DFT results

| crystal | case | functional | remark | result |
|---|---|---|---|---|
| aqueous oxidation of the Si-Si bond of SiF2-Si on an edge of a ten-atom cage cut from silicon and capped with H, as on a (100) face (a cluster model of silicon) by peracetic acid | 3 extra explicit H2O, [etchant] = 1 M, multistep oxidation pathway | ωB97M-V/C-PCM//B3LYP-D4 | this method missed its lab check; the change with temperature is unreliable | decadic logarithm of the Eyring–Polanyi rate per bond in s⁻¹ at 80 °C with etchant at 1 mol dm⁻³ 0.6 |
| rupture of the Si–N bond of Si(NHSiH3)3-NH2 (a molecular model of silicon nitride) by the HF2⁻ anion together with the NH4⁺ cation in water | associative reaction path, 1 M etchant as a preformed complex, 3 added explicit waters | r2SCAN-D4/SMD//B3LYP-D4 | this method missed its lab check; the change with temperature is unreliable; ωB97M-V's Si-N barriers are far below those from measured etch rates | base-10 logarithm of the per-bond Eyring rate in s⁻¹ at 80 °C and a pre-associated etchant concentration of 1 mol L⁻¹ 7.4 |
| oxidative reaction of CH3C(O)OOH with the Si–Si linkage of the silicon model cluster Si(SiH3)F2–SiH3 in aqueous medium | 3 extra explicit H2O, [etchant] = 1 M, multistep oxidation pathway | ωB97M-V/C-PCM//B3LYP-D4 | this method missed its lab check; the change with temperature is unreliable | decadic logarithm of the Eyring–Polanyi rate per bond in s⁻¹ at 80 °C with etchant at 1 mol dm⁻³ 0.6 |
| Si-Si bond cleavage in Si(SiH3)2(OH)-SiH3 (a cluster model of silicon) by HCl in aqueous solution | direct reaction with 1 M pre-associated etchant without forming an adduct, 3 extra explicit solvent waters | ωB97M-V/C-PCM//B3LYP-D4 | this method missed its lab check; the change with temperature is unreliable | base-10 logarithm of the per-bond Eyring rate in s⁻¹ at 80 °C and a pre-associated etchant concentration of 1 mol L⁻¹ -8.1 |
| the aqueous oxidation of the Si-Si bond of SiH2(OH)-SiH2SiH3 (a cluster model of silicon) by HO2⁻ | 3 further explicit waters, etchant at 1 mol/L, multistep oxidation | DLPNO-CCSD(T)/CBS//B3LYP-D4 plus ωB97M-V/SMD solvation | this method missed its lab check; the change with temperature is unreliable | decadic logarithm of the Eyring–Polanyi rate per bond in s⁻¹ at 80 °C with etchant at 1 mol dm⁻³ 8.3 |
| joint attack of HF and H3O⁺ on Si(OH)3-OSn(OH)3 (a cluster representing tin silicate) that breaks the Si–O bond in water | associative reaction path, 1 M etchant as a preformed complex, 3 added explicit waters | r2SCAN-D4/SMD//B3LYP-D4 | this method missed its lab check; the change with temperature is unreliable; the metal has fewer neighbors than in many solids, so may react far more easily than its film; the metal may hold too few waters; forms with a further bridge, which can be much lower, were left out | base-10 logarithm of the per-bond Eyring rate in s⁻¹ at 80 °C and a pre-associated etchant concentration of 1 mol L⁻¹ 6.2 |
| Ge-H cleavage reaction between the OH⁻ anion and SiGe in aqueous media (cluster model: Ge(SiH3)2(OH)-H) | extra explicit waters: 3, etchant: 1 M, mechanism: associative | ωB97M-V/C-PCM//B3LYP-D4 | this method missed its lab check; the change with temperature is unreliable; rough, as its top isn't a saddle; ωB97M-V's barriers for Ge and SiGe are far above those from measured etch rates | decadic logarithm of the Eyring–Polanyi rate per bond in s⁻¹ at 80 °C with etchant at 1 mol dm⁻³ -2.1 |
| the aqueous cleavage of the Si-H bond of Si(OH)2F-H by HF | 3 further explicit waters, etchant at 1 mol/L, associative path | PBE0-D3(BJ)/SMD//B3LYP-D4 | this method missed its lab check; the change with temperature is unreliable | decadic logarithm of the Eyring–Polanyi rate per bond in s⁻¹ at 80 °C with etchant at 1 mol dm⁻³ 1.8 |
| dimer opening by HF2⁻ in water at the Si-Si bond of Si(OH)-Si (silicon cluster model: Si9 cage from Si(100), H-terminated) | extra explicit waters: 3, etchant: 1 M, mechanism: associative | ωB97M-V/C-PCM//B3LYP-D4 | this method missed its lab check; the change with temperature is unreliable | decadic logarithm of the Eyring–Polanyi rate per bond in s⁻¹ at 80 °C with etchant at 1 mol dm⁻³ 3.8 |
| aqueous Si–N hydrolysis of the Si(OH)3-NHSiF3 cluster model of SiN_x with water as the attacking species | associative mechanism, in pure water, 3 extra water molecules treated explicitly | r2SCAN-D4/SMD//B3LYP-D4 | this method missed its lab check; the change with temperature is unreliable; ωB97M-V's Si-N barriers are far below those from measured etch rates | common logarithm of the transition-state theory (TST) rate per bond per second in pure water at 80 °C 0.8; common logarithm of the transition-state theory (TST) rate per bond per second in pure water at 160 °C 1.2 |
| breaking of the Ge-O bond in a cluster model of SiGe oxide, GeF3-OSiH3, on reaction with HCl in the aqueous phase | associative reaction path, 1 M etchant as a preformed complex, 3 added explicit waters | PBE0-D3(BJ)/SMD//B3LYP-D4 | this method missed its lab check; the change with temperature is unreliable | base-10 logarithm of the per-bond Eyring rate in s⁻¹ at 80 °C and a pre-associated etchant concentration of 1 mol L⁻¹ 6.4 |
| Si–N bond cleavage in Si(CH2SiH3)(OH)2-NHSiH3 (a cluster model of SiCN) by HF2⁻ in aqueous solution | extra explicit waters: 3, etchant: 1 M, mechanism: associative | PBE0-D3(BJ)/SMD//B3LYP-D4 | this method missed its lab check; the change with temperature is unreliable; ωB97M-V's Si-N barriers are far below those from measured etch rates | decadic logarithm of the Eyring–Polanyi rate per bond in s⁻¹ at 80 °C with etchant at 1 mol dm⁻³ 1.0 |
| the aqueous cleavage of the Si-N bond of Si(OH)2F-NHSiH3 (a cluster model of silicon nitride) by HF with H3O⁺ | 3 further explicit waters, etchant at 1 mol/L, its parts already together, associative path | ωB97M-V/C-PCM//B3LYP-D4 | this method missed its lab check; the change with temperature is unreliable; ωB97M-V's Si-N barriers are far below those from measured etch rates | base-10 logarithm of the per-bond Eyring rate in s⁻¹ at 80 °C and a pre-associated etchant concentration of 1 mol L⁻¹ 6.0 |
| Si(GeH3)(OH)2-H + H2O2 reaction (aqueous Si-H oxidation, cluster model of SiGe) | 3 extra explicit H2O, [etchant] = 1 M, multistep oxidation pathway | ωB97M-V/C-PCM//B3LYP-D4 | this method missed its lab check; the change with temperature is unreliable | decadic logarithm of the Eyring–Polanyi rate per bond in s⁻¹ at 80 °C with etchant at 1 mol dm⁻³ -7.0 |
| Si-O hydrolysis aided by F⁻ (aqueous, SiO2 modeled as the cluster SiF3-OSi(OH)3) | extra explicit waters: 3, etchant: 1 M, mechanism: associative | r2SCAN-D4/SMD//B3LYP-D4 | this method missed its lab check; the change with temperature is unreliable | decadic logarithm of the Eyring–Polanyi rate per bond in s⁻¹ at 80 °C with etchant at 1 mol dm⁻³ 2.7 |
| aqueous cleavage of the Ge-Ge bond of GeH3-GeH3 (a cluster model of germanium) by OH⁻ | adduct-free direct pathway, 1 M etchant, 3 added explicit waters | LC-ωPBE-D3(BJ)/SMD//B3LYP-D4 | this method missed its lab check; the change with temperature is unreliable; ωB97M-V's barriers for Ge and SiGe are far above those from measured etch rates | decadic logarithm of the Eyring–Polanyi rate per bond in s⁻¹ at 80 °C with etchant at 1 mol dm⁻³ -5.3 |
| the aqueous cleavage of the Si-N bond of Si(CH3)3-NHSiH3 (a cluster model of SiCN) by HF2⁻ | 3 further explicit waters, etchant at 1 mol/L, associative path | ωB97M-V/C-PCM//B3LYP-D4 | this method missed its lab check; the change with temperature is unreliable; ωB97M-V's Si-N barriers are far below those from measured etch rates | decadic logarithm of the Eyring–Polanyi rate per bond in s⁻¹ at 80 °C with etchant at 1 mol dm⁻³ -2.5 |
| Hf–O bond cleavage in Hf(OH)3-OHf(OH)3 (a cluster model of HfO2) by OH⁻ in aqueous solution | hydrolysis in 1 M etchant with 4 extra explicit solvent waters | PBE0-D3(BJ)/SMD//B3LYP-D4 | this method missed its lab check; the change with temperature is unreliable; the metal has fewer neighbors than in many solids, so may react far more easily than its film; the metal may hold too few waters; ωB97M-V's barriers on metals are below measured ones; forms with a further bridge, which can be much lower, were left out | decadic logarithm of the Eyring–Polanyi rate per bond in s⁻¹ at 80 °C with etchant at 1 mol dm⁻³ 6.0 |
| dimer opening by OH⁻ in water at the Si-Si bond of Si(OH)-Si (silicon cluster model: Si9 cage from Si(100), H-terminated) | adduct-free direct pathway, 1 M etchant, 3 added explicit waters | LC-ωPBE-D3(BJ)/SMD//B3LYP-D4 | this method missed its lab check; the change with temperature is unreliable; a lower path may exist | decadic logarithm of the Eyring–Polanyi rate per bond in s⁻¹ at 80 °C with etchant at 1 mol dm⁻³ 2.3 |
| the aqueous oxidation of the Si-Si bond of Si(OH)3-SiH3 (a cluster model of silicon) by H2O2 | 4 further explicit waters, etchant at 1 mol/L, multistep oxidation | r2SCAN-D4/SMD//B3LYP-D4 | this method missed its lab check; the change with temperature is unreliable | decadic logarithm of the Eyring–Polanyi rate per bond in s⁻¹ at 80 °C with etchant at 1 mol dm⁻³ 3.3 |
| Si–Ge bond cleavage in SiH2(GeH3)-GeH3 (a cluster model of SiGe) by HF2⁻ in aqueous solution | extra explicit waters: 3, etchant: 1 M, mechanism: associative | LC-ωPBE-D3(BJ)/SMD//B3LYP-D4 | this method missed its lab check; the change with temperature is unreliable; rough, as its top isn't a saddle; ωB97M-V's barriers for Ge and SiGe are far above those from measured etch rates | decadic logarithm of the Eyring–Polanyi rate per bond in s⁻¹ at 80 °C with etchant at 1 mol dm⁻³ -3.5 |
| NH3-mediated W–O bond scission in the WO3 model cluster WO2(OH)-OWO2OH in water | microsolvated by 3 extra waters, 1 mol/L etchant, metal binds the entering ligand first | ωB97M-V/C-PCM//B3LYP-D4 | this method missed its lab check; the change with temperature is unreliable; the metal has fewer neighbors than in many solids, so may react far more easily than its film; the metal may hold too few waters; ωB97M-V's barriers on metals are below measured ones; forms with a further bridge, which can be much lower, were left out | decadic logarithm of the Eyring–Polanyi rate per bond in s⁻¹ at 80 °C with etchant at 1 mol dm⁻³ 2.8 |
| the aqueous cleavage of the Si-N bond of Si(NH2)2F-NHSiH3 (a cluster model of silicon nitride) by H2O2 (keeping its O-O bond) | 3 further explicit waters, etchant at 1 mol/L, associative path | PBE0-D3(BJ)/SMD//B3LYP-D4 | this method missed its lab check; the change with temperature is unreliable; probably overstates the barrier, as another protonated group would leave first; ωB97M-V's Si-N barriers are far below those from measured etch rates | decadic logarithm of the Eyring–Polanyi rate per bond in s⁻¹ at 80 °C with etchant at 1 mol dm⁻³ 4.9 |
| the aqueous cleavage of the B-N bond of B(OH)2-NHB(NH2)2 (a cluster model of boron nitride) by acid hydrolysis with H3O⁺ | 3 further explicit waters, etchant at 1 mol/L, associative path | ωB97M-V/C-PCM//B3LYP-D4 | this method missed its lab check; the change with temperature is unreliable | decadic logarithm of the Eyring–Polanyi rate per bond in s⁻¹ at 80 °C with etchant at 1 mol dm⁻³ 6.4; decadic logarithm of the Eyring–Polanyi rate per bond in s⁻¹ at 160 °C with etchant at 1 mol dm⁻³ 5.8 |